Computed values

HSE06 (relaxed in HSE06) + transition-state theory with r²SCAN prefactors run on an O vacancy in amorphous In-Ga-Zn oxide (In:Ga:Zn = 5:1:3), 168-atom sample no. 2 (remark: a learned potential made the glass; not checked against measurements; corrected for the glass's own relaxation) finished: Arrhenius Ea of defect diffusivity D, charge +2, 100–400 °C = 1.35 eV, log10 of the diffusion pre-exponential factor D0 in cm²/s, charge state +2, 100 to 400 °C = -0.8